First-principles data

Q: What does r2SCAN+rVV10 give for BaSnF4 (P4/nmm)?
A: The ΔHf is -3.39 eV/atom.

Q: What does PBE give for CuGaS2 (Pna21)?
A: The calculated band gap is 0.77 eV.
Measurements on CuGaS2 (I-42d) find a band gap of 2.4 eV.

Q: What does r2SCAN give for Ba2Mn3As4 (Ibam, No. 72)?
A: The ΔHf is -0.89 eV/atom.

Q: What does GW (G0W0 from r2SCAN) give for Li2ZrTeO6 (R3, No. 146) (start: r²SCAN)?
A: The calculated band gap is 5.63 eV.
Experimentally, Li2ZrTeO6 (R3) has a band gap of 4.06 eV.

Task: estimate the r2SCAN+rVV10 result for WOCl3 (P42nm).
Answer: ΔHf -1.49 eV/atom
Experiment gives WOCl3 (phase not stated) a formation enthalpy of -694.1 kJ/mol (single crystal).

Task: estimate the r2SCAN result for Gd2FeTe4 (Fd-3m, No. 227).
Answer: volume per atom 34.1 A^3/atom

Q: What does r2SCAN+U give for Cs2MnFeCl6 (C2/m, No. 12)?
A: The largest site-resolved magnetic moment is 4.47 Bohr magnetons, the magnetic polarization J is 0.21 T and the ferromagnetic stabilization energy relative to the lowest competing magnetic order is -21 meV per magnetic atom.

Q: What does LDA against the same structure give for KAuO2 (Immm) (compare: structure)?
A: The total energy in the local density approximation minus that of the lower structure in the attempt's report is 22 meV atom⁻¹.

Q: What does r2SCAN give for Ti2SnB (Cmcm, No. 63)?
A: The volume per atom is 14.6 A^3/atom.

Q: What does r2SCAN give for K2PbPdF6 (Fm-3m, No. 225)?
A: The volume per atom is 18.5 A^3/atom.

Task: estimate the PBE result for Ba2LaInSe3S2 (Cmc21, No. 36).
Answer: volume per atom 30.6 A^3/atom

Q: What does r2SCAN give for Nb2VRe (Fm-3m, No. 225)?
A: The incompressibility is 208 GPa.